DFT results

harmonic transition-state theory on RPBE//rev-vdW-DF2 gives the reaction Mo((CH3)3CN)2(N(CH3)2)2* → Mo(CH3C(CH2)(CH3)N)((CH3)3CN)(N(CH3)2)2* + H* on Mo(321) precovered with 7.8 H per nm² (1.67 nm² cell) (remark: may be too fast, as any rise to the separated fragments isn't counted) a log10 of the probability of reaction per impinging gas molecule at 300 °C, provided the layer does not block it of -17.2. harmonic transition-state theory on r2SCAN+rVV10//rev-vdW-DF2 gives the reaction RuCp2* → Ru(cyclo[CCHCHCHCH])(Cp)* + H* on Ru(10-15) precovered with 8.9 NH per nm² (1.69 nm² cell) (remark: the same calculation in rev-vdW-DF2 missed its lab check on clean surfaces' barriers; any barrier to entering the layer is left out; may be too fast, as any rise to the separated fragments isn't counted) a log10 of the probability of reaction per impinging gas molecule at 300 °C, provided the layer does not block it of -0.2. harmonic transition-state theory on rev-vdW-DF2 gives the splitting of an acac ligand from adsorbed Rh(acac)3, giving adsorbed Rh(acac)2 and co-adsorbed acac, on the rhodium (111) surface precovered with 5.7 CO per square nanometre (1.57 nm² cell, acac: acetylacetonate) (remark: this method missed its lab check on clean surfaces' barriers; the saddle has no imaginary mode on a rigid slab; any barrier to entering the layer is left out; DFT didn't follow the whole path; may be too fast, as any rise to the separated fragments isn't counted) a log10 of the probability of reaction per impinging gas molecule at 300 °C, provided the layer does not block it of -1.3. harmonic transition-state theory on optB88-vdW//rev-vdW-DF2 gives HCOOH* → COOH* + H* on EtCp-precovered Ir(211) (1.6 EtCp/nm²) (1.82 nm² cell) (remark: the same calculation in rev-vdW-DF2 missed its lab check on clean surfaces' barriers; any barrier to entering the layer is left out) a log10 of the probability of reaction per impinging gas molecule at 300 °C, provided the layer does not block it of 0.0.